r2SCAN run on Cs4MgCr3Br12 (Im-3) finished: theoretical density = 4.48 g/cm3, E_compound − E_competing phases = 30 meV atom⁻¹, crystal binding energy relative to isolated atoms = 3.09 eV per atom, electronic density of states at the Fermi level N(E_F) = 0.04 per eV per atom